LaIn5 (space group Immm) by r²SCAN => bulk modulus 51 GPa